DFT results

| compound | case | theory | remark | result |
|---|---|---|---|---|
| α-cristobalite SiO2(101) with 4.9 Q3 silanols (single Si-OH) per nm² | reaction O-H* + Ru(EtCp)(dmpd) → O-Ru(dmpd)* + EtCpH (first ligand exchange; dmpd = 2,4-dimethylpentadienyl), periodic surface cell, 1.63 nm² | RPBE//r2SCAN+rVV10 | not checked against measurements | adsorption energy before reaction (negative if bound) 0.17 eV; reaction energy (from the separated reactants to the separated products) 1.56 eV; reaction energy (from the separated reactants to the separated products, at the best site found) 1.48 eV; reaction energy (from the separated reactants to the adsorbed products, before desorption) 1.45 eV; desorption energy of the gaseous product 0.11 eV |
| Si(111), with one H on each top Si atom | reaction Si-H* + SiMe3(NMe2) → Si-SiMe3* + HNMe2 (ligand exchange on a hydrogen-ended surface), 1.15 nm² cell | ωB97M-V//r2SCAN+rVV10 with a CCSD(T) cluster correction | not checked against measurements | adsorption energy before reaction (negative if bound) -0.45 eV; reaction energy (from the separated reactants to the separated products) 0.12 eV; reaction energy (from the separated reactants to the adsorbed products, before desorption) -0.26 eV; desorption energy of the gaseous product 0.38 eV |
| HfF4(100) with one added HfF4 unit | ligand transfer F* + BCl3 → Cl* + BFCl2, which hands Cl to the added Hf atom (originally bonded to 6 F), 1.52 nm² cell | RPBE//r2SCAN+rVV10 | not checked against measurements | adsorption energy before reaction (negative if bound) 0.72 eV; reaction energy (from the separated reactants to the separated products) -0.18 eV; reaction energy (from the separated reactants to the adsorbed products, before desorption) 0.12 eV; desorption energy of the gaseous product -0.30 eV |
| stepped 4H-SiC(000-1) surface with bilayer steps, H-terminated except at the reaction site | reaction SiH3CH3(g) → SiH2CH3* + H* (dissociative adsorption) at two neighbouring atoms of a step's edge (bare Si and bare Si), periodic surface cell, 2.62 nm² | rev-vdW-DF2//r2SCAN+rVV10 | not checked against measurements; a structure isn't fully relaxed; its electronic state is in doubt | adsorption energy before reaction (negative if bound) -0.28 eV; reaction energy (from the separated reactants to the product) -2.93 eV |
| otherwise H-covered Ge(001)-2×1 | reaction SiH2Cl2(g) → SiH2Cl* + Cl* (dissociative adsorption; SiH2Cl goes to the Ge atom and Cl to the Sn atom) at the two atoms of one dimer (bare Ge and bare Sn), 2.56 nm² cell | HSE06-D3(BJ)//r2SCAN+rVV10 | not checked against measurements | adsorption energy before reaction (negative if bound) -0.62 eV; reaction energy (from the separated reactants to the product) -1.61 eV |
| otherwise H-covered Si(001)-2×1 | reaction Si2H6(g) → SiH3* + SiH3* (dissociative adsorption) at the two atoms of one dimer (bare Ge and bare Ge), 2.36 nm² cell | HSE06-D3(BJ)//r2SCAN+rVV10 | not checked against measurements | adsorption energy before reaction (negative if bound) -0.58 eV; reaction energy (from the separated reactants to the product) -2.44 eV |
| GaN(0001) surface with 3/4 ML NH2 and 1/4 ML NH3 atop the surface Ga atoms | etch step *Ga + *NH2 + HF(g) → *Ga-F + NH3(g) (HF turning NH2 into NH3), 1.05 nm^2 surface supercell | HSE06-D3(BJ)//r2SCAN+rVV10 | not checked against measurements; the polar slab has an unscreened field | adsorption energy before reaction (negative if bound) -0.45 eV; reaction energy (from the separated reactants to the separated products) -1.15 eV; reaction energy (from the separated reactants to the separated products, at the best site found) -1.15 eV; reaction energy (from the separated reactants to the adsorbed products, before desorption) 0.02 eV |
| β-Si3N4(0001) surface with 6.0 NH2/nm² and 6.0 NH/nm² | reaction N-H* + SiH3(NSi2H6) → N-SiH3* + disilazane (first ligand exchange), periodic surface cell, 1.50 nm² | HSE06-D3(BJ)//r2SCAN+rVV10 | not checked against measurements | adsorption energy before reaction (negative if bound) -0.60 eV; reaction energy (from the separated reactants to the separated products) -0.26 eV; reaction energy (from the separated reactants to the adsorbed products, before desorption) -0.73 eV; desorption energy of the gaseous product 0.47 eV |
| Cl-covered Ge(110) | reaction SiH2(g) + Cl* → SiH2Cl* (insertion in a surface bond) at a surface Ge atom, 1.36 nm² cell | r2SCAN+rVV10 | not checked against measurements; a structure isn't fully relaxed; includes the strain of a crowded layer | adsorption energy before reaction (negative if bound) -0.53 eV; reaction energy (from the separated reactants to the product) -3.46 eV |
| m-HfO2(-111) fluorinated to 18.3 F per nm² | ligand transfer F* + AlCl(CH3)2 → CH3* + AlFCl(CH3), which hands CH3 to a top Hf atom (originally bonded to 5 F and 3 O), 1.31 nm^2 surface supercell | ωB97M-V//r2SCAN+rVV10 | not checked against measurements; the starting site has a lower form; the surface is metastable, as it has a lower form | adsorption energy before reaction (negative if bound) -1.49 eV |